First-principles data

According to hybrid DFT (HSE06), the (0001) facet of MgAg3Ga3 in R-3 (slab thickness = 10.4 Å) (remark: doubtful: it includes the strain energy of another functional's geometry) has a surface energy of 1.0 J/m^2.
According to DFT (PBEsol), the (11-20) surface of CuInSn in R-3m (6.7 Å film) has a surface energy of 0.7 J/m^2.